Calculated properties

formula; system; theory; remark; isotropic hyperfine parameter a(⁶⁹Ga) [MHz]; b(⁶⁹Ga) (axial hf term, A∥ = a + 2b) [MHz]
alpha-gallium(III) nitride; In_Ga-Ca_Ga pair, charge 0, spin 1/2, about C1 symmetry, nucleus: Ga with 4 N at 1.92 to 1.95 Å, 1.95 Å from the atom with the most spin; PBEsol on HSE06 geometries; the isotropic part lacks core polarization; -55.6; 2.24